DFT results

Ge$_2$Si$_5$C (Pmm2, #25), +1.8% [010]/[001] shear strain | GGA-PBEsol | ⟨d$_{NN}$⟩: 2.158 Å | smallest first-neighbour distance of silicon: 1.919 Å | longest center-to-vertex distance in the Si coordination polyhedron: 2.432 Å
SnPd$_3$ (Pmmn, #59), +1.6% biaxial strain parallel to (100), zero out-of-plane strain | GGA-PBEsol | ⟨d$_{NN}$⟩: 2.791 Å | smallest first-neighbour distance of tin: 2.791 Å | longest center-to-vertex distance in the Sn coordination polyhedron: 2.915 Å
AlGaCu$_2$O$_4$ (P2/m, #10), with the lattice vectors of Cu$_2$InAlO$_4$ | GGA-PBE | ⟨d$_{NN}$⟩: 1.939 Å | avg. NN distance at the Ga site (6 neighbors): 2.089 Å
Al$_2$YScO$_6$ (P$\bar{3}$m1, #164), -3% biaxial strain parallel to (0001), zero out-of-plane strain | GGA-PBE | ⟨d$_{NN}$⟩: 1.909 Å | smallest first-neighbour distance of oxygen: 1.833 Å | longest center-to-vertex distance in the O coordination polyhedron: 1.881 Å